Computed values

compound & case & theory & remark & quadrupole coupling C_Q of ¹⁷O [MHz] \\
\hline
low-density a-InGaZnO4 (ρ = 4.75 g/cm³) & O atom (bonded to 2 In and 1 Zn; 3.27 Å from the defect) at interstitial H (charge +1; as a hydroxyl; nearest metals Ga at 2.4 Å, In at 2.7 Å, Zn at 2.9 Å, In at 2.9 Å and Zn at 3.2 Å) & LAK on r2SCAN geometries & such values missed their lab check; a learned potential made the glass; the sign means little, as η is near 1 & -4.64 \\